Calculated properties

In experiments on NdCr2Si2C (P4/mmm), the saturation moment per atom is 0.31 μB (CeMg2Si2 type, 2 K, polycrystal average, not easy-axis value, magnetization). NdCr2Si2C in P4/mmm was studied in r2SCAN (remark: 4f moments left out), where its magnetization M equals 0.00 μB/atom. Within r2SCAN+rVV10, Cu2BeGeSe4 in I-4 is found to have a magnetization M of 0.00 μB/atom. Within r2SCAN+rVV10, CsCuTeS3 in P2_13 is found to have a magnetization M of 0.00 μB/atom. Within r2SCAN+rVV10, Ga2S5 in C2/m is found to have a magnetization M of 0.00 μB/atom. TaPt in P4/mmm was studied in r2SCAN, where its magnetization M equals 0.00 μB/atom. Within r2SCAN+rVV10, Ti2MoPd in P4/mmm is found to have a magnetization M of 0.00 μB/atom. Within PBEsol, HoPtIn in P-62m (remark: 4f moments left out) is found to have a magnetization M of 0.00 μB/atom. Within r2SCANh, LiAg15Al16Se8S24 in P1 is found to have a magnetization M of 0.00 μB/atom. Within r2SCAN+rVV10, MnCr2O8 in C2/m is found to have a magnetization M of 0.00 μB/atom. Within r2SCAN+rVV10, ordered GaTe0.25Se0.75 in P6_3mc is found to have a magnetization M of 0.00 μB/atom. Fe2Al2Se5 in P-3m1 was studied in r2SCAN+rVV10 (remark: the magnetic order is undecided), where its magnetization M equals 0.00 μB/atom. HfSiTe4 in Cmc21 was studied in rev-vdW-DF2, where its magnetization M equals 0.00 μB/atom. Within PBEsol, Ir3Zn in Imm2 is found to have a magnetization M of 0.00 μB/atom. Within r2SCAN+U, La4Ti5Si4O22 in C2/m (remark: the magnetic order is undecided) is found to have a magnetization M of 0.06 μB/atom. Na2ZnSnS4 in Pc was studied in r2SCAN, where its magnetization M equals 0.00 μB/atom. ordered Zr0.875Ti0.125O2 in P1 was studied in HSEsol, where its magnetization M equals 0.00 μB/atom. Within r2SCAN+rVV10, Ba2CaTi3O9 in P4/mmm is found to have a magnetization M of 0.00 μB/atom. CaPt5 in P6/mmm was studied in r2SCAN, where its magnetization M equals 0.00 μB/atom. Within r2SCAN, Li4ZnSi in P6/mmm is found to have a magnetization M of 0.00 μB/atom. Within r2SCAN, Sc5Te4Se in C2/m is found to have a magnetization M of 0.00 μB/atom. Mn15Ni16Zn in Fm-3m was studied in r2SCAN, where its magnetization M equals 2.26 μB/atom. Zn2Ni3SbO8 in R-3m was studied in r2SCAN, where its magnetization M equals 0.00 μB/atom. Bi3Te4 in R-3m was studied in optB86b-vdW, where its magnetization M equals 0.00 μB/atom. Within r2SCAN, Ba3Ni2O7 in I4/mmm (remark: the magnetic order is undecided) is found to have a magnetization M of 0.12 μB/atom.